First-principles data

At the HSEsol level, ordered In$_{0.5}$Al$_{0.5}$N [Pna2$_1$] shows a calculated electronic band gap of 2.77 eV. In experiments on In0.5Al0.5N (alloy, wurtzite, P63mc), the optical gap is 2.56 eV (film, sputtered on sapphire, degenerate n-type 10^20-10^21 cm-3, Burstein-Moss shifted). According to r²SCAN+rVV10, a Ba atom occupying a K lattice site in β-KP$_2$SbSe$_6$ (substituted fraction x = 1/4) has a net magnetic moment of the simulation cell (spin only) of 1 μB and a largest atomic spin magnetic moment of 0.324 μB. At the HISS level, the (11-20) surface of AlBiS2 [R-3m] (10.5 Å film) shows a CBM depth below vacuum of 4.65 eV. According to r²SCAN, a B atom occupying a C lattice site (next to 2 W) in C$_2$WY [Pnma] (substituted fraction x = 1/16) has a density of states N(E) averaged over approximately E$_F$ ± 0.4 eV of 0.308 states/eV per atom. According to HSE, a (100) slab of GaMgRu (slab thickness of about 10 Å, indexed in the ordered cell, Ga atoms nearest the surface replaced with In) has a calculated electronic band gap of 0.00 eV. According to r²SCAN, the (101) surface of Ti3FeIr2 [P4/mmm] (14.0 Å film) has a work function Φ of 3.70 eV. According to TM, a (1 1 0)-oriented surface of CuScSeSrTe$_2$ [Cmcm] (film thickness 11.9 Å) (remark: doubtful: it includes the strain energy of another functional's geometry) has a specific surface energy of 0.63 J/m2. At the r²SCAN-L level, B$_3$Nb$_2$VZr [Cm] shows a formation energy per atom of -0.41 eV atom⁻¹. At the HSE level, the (010) surface of BaLaAgS3 [P21/m] (8.5 Å film) shows a nearest-neighbor distance averaged over all atoms of 2.701 Å, a z$_{max}$ − z$_{min}$ of the slab's atomic positions of 6.801 Å and a shortest interatomic distance d$_{min}$ of 2.519 Å. At the SG4 level, a neutral Ta vacancy (site 4 of 4) in RuTa$_{15}$ [Pm$\bar{3}$m] (32-atom supercell) shows a density of states N(E) averaged over approximately E$_F$ ± 0.4 eV of 1.125 states/eV per atom. At the HSEsol level, a neutral Sn-on-Sb antisite in La4SnSb2 [I-42d] (28-atom cell) shows a density of states N(E) averaged over approximately E$_F$ ± 0.4 eV of 0.750 states/eV per atom. At the HSE level, a neutral Ru-on-Ta antisite defect in Ru$_6$TaTi [P4/mmm] (32-atom simulation cell, with respect to the elemental phases) (remark: doubtful: it includes the strain energy of another functional's geometry) shows an energy of formation of 1.23 eV.